With r²SCAN, we obtain for Zn₂AuPd₂Sc [No. 164] an energy width ΔE of the hyperbolic window of 0.00 eV and an interband ε2 averaged over 800–2500 nm of 28.
Calculations on AlYLa₁₄ [No. 123] with r²SCAN (remark: metallic, and in good metals electrons carry most of the heat) yield a bulk/shear modulus ratio of 1.68, a compressional wave velocity of 2.77 km s⁻¹, a shear-wave speed cs of 1.60 km s⁻¹, an average sound speed v_avg of 1.77 km s⁻¹, a Debye temperature TD of 162 K and a minimum lattice thermal conductivity of 0.31 W/(m K).
Calculations on Rb6Ge2O7 [P21/c] with r²SCAN yield a first-order pressure coefficient of the electronic gap of 107 meV/GPa, a theoretical band-gap deformation potential dE_g/d ln V of -3.99 eV, a theoretical volume deformation potential of the minimum direct band gap of -3.99 eV and a bulk modulus of 37.3 GPa.
With r²SCAN, we obtain for Ir-193 Mossbauer data on PtIr₅Hf₂ [No. 55] an average isomer shift relative to Ir metal of 0.43 mm/s.
Calculations on Y₈CO₄N₃ [No. 166] with r²SCAN yield a per-atom electron population of the occupied Y(4d) states of 1.6, a barycentre of the filled part of the Y 4d band referenced to the Fermi energy of -3.92 eV, a per-atom electron population of the occupied C(2p) states of 3.3, a barycentre of the filled part of the C 2p band referenced to the Fermi energy of -2.48 eV, a per-atom electron population of the occupied O(2p) states of 4.9 and a barycentre of the filled part of the O 2p band referenced to the Fermi energy of -6.12 eV.
With r2SCAN+rVV10, we obtain for InRb₂Cs₃Br₆ [No. 12] a heat of formation of -1.77 eV per atom.
Calculations on full-Heusler AlCrRu₂ with r²SCAN yield a magnetic moment per atom of 0.00 μ_B/atom.
With r2SCAN+U, we obtain for CrCaF₅ [No. 19] a magnitude of CQ(Cr) of 17.8 MHz and a highest pure quadrupole resonance frequency of chromium of 8.95 MHz.
With r²SCAN, we obtain for Y2ScPdGa3Ge2 [Amm2] a volume per atom of 19.1 Å³/atom.
With r2SCAN+U, we obtain for RhFe₂Sr₃O₉ [No. 123] an elastic stiffness constant C11 of 298 GPa, an elastic stiffness constant C12 of 105 GPa, an elastic stiffness constant C13 of 99.7 GPa, an elastic stiffness constant C33 of 264 GPa, an elastic stiffness constant C44 of 95.6 GPa and an elastic stiffness constant C66 of 100 GPa.
Calculations on V5GaC2 [Immm] with r²SCAN yield a mean V Bader volume of 10.1 Å³, a mean Ga Bader volume of 17.4 Å³ and a mean C Bader volume of 11.2 Å³.
Calculations on SrRuSb2 [P4/nmm] with r2SCAN+rVV10 yield a volume per atom of 26.2 Å³/atom.
Calculations on RbB₅O₆(OH)₄·2H₂O [No. 41] with r2SCAN + spin-orbit coupling yield a SOC-induced valence-band spin splitting of 0.00 meV and a spin splitting ΔCB of 0.00 meV.
With HSE, we obtain for Sc4O4S3 [Amm2] a theoretical minimum vertical gap between the valence and conduction bands of 2.59 eV and a theoretical band gap with SOC of 2.59 eV.
With r²SCAN, we obtain for SnGaIn₂ [No. 225] a volume per atom of 25.0 Å³/atom.
Calculations on CrAu5 [Cmmm] with r²SCAN yield a theoretical Eg of 0.00 eV.
Calculations on Ba8Bi4H2O [I4/mmm] with r2SCAN+rVV10 yield an energy offset between the first and second valence bands of 0.00 eV.
Calculations on WCa₃N₃ [No. 176] with r²SCAN yield a theoretical band gap with SOC of 0.00 eV.
Calculations on PuCe₂Sr₃N₆ [No. 12] with r²SCAN yield a per-atom electron population of the occupied Ce(5d) states of 1.7, an occupied Ce 5d band center relative to the valence band maximum of -2.35 eV, a per-atom electron population of the occupied Ce(4f) states of 0.9, an occupied Ce 4f band center relative to the valence band maximum of -1.33 eV, a per-atom electron population of the occupied Pu(6d) states of 1.7 and an occupied Pu 6d band center relative to the valence band maximum of -2.40 eV.
With r²SCAN, we obtain for Hf₃Ge [No. 86] a bulk modulus K of 130 GPa.
Calculations on Mn6AlSi [P4/mmm] with r²SCAN yield a mean Mn Bader volume of 13.0 Å³, a mean Al Bader volume of 10.4 Å³ and a mean Si Bader volume of 15.9 Å³.
Calculations on SnTi₂Hf₃ [No. 65] with r²SCAN yield a magnetic moment per atom of 0.00 μ_B/atom.
Calculations on Cu₂Ca₂Si [No. 15] with r²SCAN yield a magnitude of CQ(Cu) of 46.8 MHz, a highest pure quadrupole resonance frequency of copper of 23.4 MHz, a Vzz(Si) of -1.09 ×10²¹ V/m² and a silicon electric field gradient (EFG) asymmetry parameter of 0.23.
With r²SCAN, we obtain for Pt₈CrV₂ [No. 12] a mean V Bader volume of 9.0 Å³, a mean Cr Bader volume of 9.7 Å³ and a mean Pt Bader volume of 16.9 Å³.